Simulation summary

formula; system; theory; remark; quadrupole coupling C_Q of ¹⁷O [MHz]
amorphous In-Ga-Zn oxide (In:Ga:Zn = 1:3:2); O atom (bonded to 2 Ga and 1 Zn at 1.81 to 1.97 Å), defect-free, quenched sample 6; r2SCAN with semicore states; "such values missed their lab check; a learned potential made the glass"; 6.05
a-In–Ga–Zn–O with cation ratio In:Ga:Zn = 3:1:1; "O atom (bonded to 2 In and 1 Zn; 2.40 Å from the defect) at an O vacancy holding one H (charge -1; as H on metal; the missing O was bonded to 2 In and 2 Zn; nearest metals Zn at 1.7 Å, In at 1.9 Å, Zn at 2.2 Å, In at 2.4 Å and Zn at 3.3 Å)"; LAK on r2SCAN geometries; "such values missed their lab check; a learned potential made the glass; it may ionize in a larger cell; metals trap two of the electrons, and in HSE06 such forms are almost never as stable as charge +1"; 4.82